DFT results

Calculations on Cu₂Pd₃O₅ in P4₂/m with r2SCAN+U yield an elastic shear modulus of 39 GPa and an E of 109 GPa.
With r²SCAN, we obtain for Mn₂Co₄AlSi in R3̄m an elastic shear modulus of 128 GPa and an E of 321 GPa.
With r²SCAN, we obtain for TaWB₂ in Pmc2₁ an elastic shear modulus of 202 GPa and an E of 502 GPa.
With r²SCAN, we obtain for Ni₂HfS₄ in I4₁/a an elastic shear modulus of 48 GPa and an E of 127 GPa.